1. WS2 (P63/mmc), +3.6% biaxial strain in the (0001) plane: GFN1-xTB (tight binding) electron band mass 0.53 mₑ
2. monoclinic SnZn$_2$GeN$_4$ (Pc): DFT-LDA (remark: doubtful: the differences between the cells may be largely numerical noise or rounding) electron band mass 0.10 mₑ
3. ScTaO4 (P-4m2): GGA-PBEsol (remark: doubtful) electron band mass 0.64 mₑ
4. hexagonal GaInBi$_2$O$_6$ (P-6m2), P = 4.5 GPa: GGA-PBEsol electron band mass 0.38 mₑ
5. orthorhombic ordered W$_{0.75}$Mo$_{0.25}$Se$_2$ (Pmm2), ε_[100] = +0.8%, uniaxial: GFN1-xTB (tight binding) electron band mass 0.72 mₑ
6. monoclinic HgPtSe$_2$ (C2/m): GGA-PBE electron band mass 0.25 mₑ
7. RbSn2Sb3O12 (R-3): GGA-PBEsol electron band mass 0.38 mₑ
8. monoclinic MgSnGe$_2$N$_4$ (Cm), (001) biaxial strain, ε = -1.2%: GGA-PBE (remark: doubtful: the k-points may have missed a band edge, or a crossing of bands) electron band mass 0.53 mₑ
9. monoclinic Al$_3$ScO$_6$ (Cm), lattice parameters set to ScGa$_3$O$_6$ values: optB86b-vdW electron band mass 0.53 mₑ
10. cubic Sr$_2$NaO$_6$Br (Fm-3m): GGA-PBEsol electron band mass 0.48 mₑ
11. trigonal Mg$_8$S$_4$Se$_3$Te (P3m1), (0001) biaxial strain, ε = +1.5%: DFT-LDA electron band mass 0.20 mₑ
12. cubic RbGeI$_3$ (Pm-3m): r2SCAN meta-GGA electron band mass 0.08 mₑ
13. lisitsynite (KBSi$_2$O$_6$), ε_[001] = +3%, uniaxial: r2SCAN meta-GGA electron band mass 0.52 mₑ
14. 6H-SiC (P63mc), +3% biaxial strain in the (0001) plane: WC electron band mass 0.40 mₑ; vs measured: unstrained SiC (6H, P63mc): electron mass = 0.69 m_e
15. rhombohedral Cd$_3$HgMgS$_5$ (R3m): r2SCAN meta-GGA electron band mass 0.15 mₑ
16. orthorhombic HfSc$_2$O$_5$ (Cmc2$_1$), ε_[100] = -3.6%, uniaxial: GGA-PBEsol (remark: doubtful) electron band mass 1.64 mₑ
17. tetragonal SnPbCl$_4$ (P4/nmm): r²SCAN+rVV10 electron band mass 0.37 mₑ
18. ScInO3 (R32): DFT-LDA electron band mass 0.35 mₑ
19. ScInGaN3 (P3m1): WC electron band mass 0.37 mₑ
20. monoclinic ordered Ge$_{1.5}$Si$_{1.5}$N$_4$ (C2): GGA-PBEsol electron band mass 0.37 mₑ
21. ordered WSe$_{1.5}$S$_{0.5}$, 2D form, +2% in-plane biaxial strain: PW91 electron band mass 0.31 mₑ
22. cubic CSiO$_4$ (F-43m): GGA-PBE electron band mass 0.62 mₑ
23. GaBi3Al4O12 (R3): GGA-PBEsol electron band mass 0.61 mₑ
24. rhombohedral ZrGe$_2$N$_4$ (R3m), ε_[0001] = +1.5%, uniaxial: GGA-PBEsol electron band mass 0.14 mₑ
25. rhombohedral AlIn$_2$ScO$_6$ (R3): GGA-PBEsol electron band mass 0.33 mₑ
26. cubic AlN (F-43m), (111) biaxial strain, ε = -2%: GGA-PBE electron band mass 0.37 mₑ
27. monoclinic LaBa$_2$SbO$_6$ (C2/m): GGA-PBE electron band mass 0.60 mₑ
28. cubic PbCsI$_3$ (Pm-3m), lattice parameters set to CsPbBr$_3$ values: GGA-PBE electron band mass 0.11 mₑ
29. TiO2 (P42/nmc), at 8 GPa: rSCAN electron band mass 0.75 mₑ; vs measured: TiO2 (anatase, I41/amd) at ambient pressure: electron mass = 1 m_e (approximate)
30. monoclinic Sn$_4$AsF$_4$Cl (Cm): MS2 electron band mass 0.63 mₑ
31. BiSbSe$_3$, 2D form, +1.5% in-plane biaxial strain: r²SCAN+D4 electron band mass 0.13 mₑ
32. cubic PtK$_2$Br$_6$: GLLB-SC electron band mass 0.56 mₑ